First-principles data

DFT (r2SCAN) predicts that Hf2ZrS in Cmcm has a volume of 19.0 Å³ per atom.
DFT (r2SCAN) predicts that CrFe$_2$V$_5$ in I4/mmm has an electric field gradient V$_{zz}$ at Cr of 2.18 ×10²¹ V/m², a Cr-site field-gradient asymmetry parameter of 0.00, a size of the Cr NMR quadrupolar coupling C$_Q$ of 7.89 MHz, a highest NQR transition frequency for Cr of 3.95 MHz, an electric field gradient V$_{zz}$ at Fe of -3.05 ×10²¹ V/m² and a Fe-site field-gradient asymmetry parameter of 0.00.